First-principles data

Q: What does WC give for the (10-10) surface of Ca3RhIn3Ge2 (P-62m) (19.0 Å film)?
A: The work function is 2.72 eV.

Q: What does DFT-r2SCAN give for substitutional tellurium on the selenium site (next to 2 Mo and 1 Sn) in a sheet of SnMoSe4 (tin molybdenum selenide) (1 in 24) (remark: doubtful)?
A: The work function is 5.47 eV.

Q: What does DFT-PBEsol give for the (110) facet of CrRu2Zn intermetallic (P4/mmm, #123) (4.1 Å film)?
A: The work function is 4.74 eV.

Task: estimate the r²SCAN+D3(BJ) result for a freestanding sheet of Sb3Se4 (R-3m, #166) (2 layers).
Answer: work function 4.53 eV

Q: What does optB88-vdW give for the (11-20) facet of TaVB4 (tantalum vanadium boride) (P6/mmm, #191) (6.1 Å film)?
A: The work function is 5.25 eV.

Q: What does HSE03 give for the (100) facet of Nb5Sn intermetallic (Cmmm, #65) (6.9 Å film)?
A: The work function is 4.68 eV.

Q: What does r²SCAN+rVV10 give for the (100) surface of CrP2 (C2/m) (3.5 Å film)?
A: The work function is 4.80 eV.

Task: estimate the DFT-HSE06 result for the (100) facet of CaNiSb2 (calcium nickel antimonide) (P4/nmm, #129) (8.6 Å film) (remark: doubtful).
Answer: work function 4.03 eV